Computed values

| formula | system | theory | remark | ε(0/-1) − E_VBM (monoclinic HfO₂) [eV] |
|---|---|---|---|---|
| an O vacancy with added H near the interface of monoclinic HfO2(001) on amorphous SiO2 | 2.5 Å into the monoclinic HfO2 from interface 1 | TASK | one site in one model; a metastable level in HSE06; includes a wider rearrangement of the stack; the same calculation in HSE06 missed its lab check | 4.21 |